Calculated properties

When a free-standing HfO2 slab (parent phase: tetragonal P42/nmc, orientation: (100), cation layers: 8) (indexed to lattice parameters 3.6, 3.6 and 5.2 Å, peroxo groups on both faces, from 3 added O per 37 Å² cell on each) is calculated with r²SCAN on r²SCAN+rVV10 geometries (remark: not checked against measurements; it may have no barrier to the lower form; only metastable), the surface formation energy (mean of both faces, relative to the crystal and free O2 at 0 K) is 2.3 J m⁻², the E − E_ref (ref.: bulk monoclinic P21/c with isolated O2 at 0 K) is 809.7 meV per cation and the vacuum-level difference ΔE_vac between the two sides (absolute value) is 0.40 eV. When the reaction O-[C8H11O2Si]* + MoCl5 → O-MoCl4* + [C8H11O2Si]Cl at a full inhibitor layer of trimethoxy(phenyl)silane (bound by SiPh(OMe)3 + H* → SiC8H11O2* + CH4O; 2.1 per nm²), less one molecule per cell, on amorphous SiO2 with 4.1 OH per nm² (1.45 nm² cell, gas at 10 Pa) is calculated with transition-state theory on HSE06-D3(BJ)//r²SCAN+rVV10 (remark: not checked against measurements; one patch of a glass that a learned potential made; the reference layer relaxed to a lower form; the slab has a lower form; with estimated vibrations), the log10(net TOF / s⁻¹) at 250 °C, without competing reactions is -13.7, the log10(net TOF / s⁻¹) at 400 °C, without competing reactions is -10.8 and the log10(net TOF / s⁻¹) at 550 °C, without competing reactions is -8.9. When a Ga atom (bonded to 6 O; 2.75 Å from the defect) at interstitial H (charge -1; as H on metal; nearest metals In at 1.8 Å, In at 1.8 Å, Ga at 2.7 Å, Ga at 3.1 Å and In at 3.2 Å) in InGaZnO4 with an amorphous structure is calculated with r²SCAN (remark: not checked against measurements; a learned potential made the glass; usually not the lowest form at this charge; without the cell's charged background, about 0.2 eV higher per unit of positive charge; with the core hole its sign may differ), the ΔE_B(Ga 1s, initial state) with respect to the pristine-film Ga average is -0.18 eV and the initial-state ΔBE(Ga 1s) vs. the same atom without the defect is 0.27 eV. We ran RPBE ΔSCF on r²SCAN+rVV10 geometries on an S atom (in C6H13S; bonded to C, and to 4 Mo of the surface) of reacted HexSH (split into C6H13S (on Mo) and H (on Mo)) on clean Mo(110) (surface concentration Γ = 0.89 nm⁻²) (remark: its lab check passed, but had no case like this; other products may be lower) and found that its BE(S 2p3/2) relative to the Fermi edge with single-line experimental calibration is 162.94 eV.